Simulation summary

Within r2SCAN, Rb2O2H2SeCl4 (Cmc21) is found to have a powder SHG coefficient of 1.58 pm/V, a max. d$_{SHG}$ (all polarizations parallel) of 2.06 pm/V and a Miller's ratio of 0.197 pm/V. Within r2SCAN, wurtzite-derived Mg$_2$SbN$_3$ is found to have a powder SHG coefficient of 2.84 pm/V, a max. d$_{SHG}$ (all polarizations parallel) of 4.81 pm/V and a Miller's ratio of 0.045 pm/V.